rev-vdW-DF2 run on reaction CH3C(CH2)C(CH2)(CH3)O* + O* → CH3C(CH)C(CH2)(CH3)O* + OH* on the Ru(0001) surface finished: carbon-hydrogen distance in the activated complex (bond being broken) = 1.52 angstrom, H-O bond length in the transition state (forming bond) = 1.29 angstrom, rigid-slab imaginary frequency at the first-order saddle point, given as a positive number = 1593 cm^-1, net charge on the adsorbate at the saddle point (Bader partitioning) = -1.61 e, ZPE correction to the forward barrier = -0.16 eV